Simulation summary

amorphous In-Zn oxide (In:Zn = 1:5), Zn atom (bonded to 3 O; to 4 O without the defect; 2.61 Å from the defect) at an O vacancy with one H 2.6 Å away (charge +1; as H on metal; the missing O was bonded to 1 In and 3 Zn; the metals nearest to the vacant site are Zn at 2.4 Å, Zn at 2.6 Å, Zn at 2.7 Å, In at 2.9 Å and Zn at 3.1 Å); r2SCAN (remark: such values missed their lab check; a learned potential made the glass; includes a lasting rearrangement of the glass); QCC C_Q for Zn-67 55.8 MHz; quadrupolar asymmetry parameter η$_{Q}$ 0.13